Os on Al's site in wurtzite AlN (P63mc) (charge +2, spin 1/2, about Cs symmetry, nucleus: N with 1 Os at 1.94 Å and 3 Al at 1.94 to 1.95 Å, 1.94 Å from the atom with the most spin) was studied in HSE06 (remark: the sign means little, as η is near 1), where its quadrupole coupling eQVzz/h of ¹⁴N equals -2.35 MHz and its field-gradient asymmetry η equals 0.97.